Computed values

O-vacancy defect in amorphous InGaZnO4, model 4 (168 atoms/cell), Fermi level at EC, reservoir ½O2 by HISS (remark: a learned potential made the glass; not checked against measurements; the highest saddle's energy is only estimated) → formation energy of the most stable site plus percolation barrier for migration, charge +2 4.75 eV
chlorinated m-HfO2(-111) with 2.3 terminal and 6.9 bridging Cl per nm², etch step *HfCl3 + *O + HF(g) + H2O(g) → *HfCl3-F + *O-H + H2O(g) (HF splitting its H-F bond over HfCl3 and O, with H2O as the proton's relay), cell area 1.31 nm² by ωB97M-V//r2SCAN+rVV10 (remark: not checked against measurements; a barrierless path may exist; a better way to the gas may need less; a higher saddle may lie on the way; a lower path may exist; includes the strain of a crowded layer; the products lie above the transition state; the saddle covers only a later part of the step) → overall barrier including desorption (largest rise from any state to a later one) 1.30 eV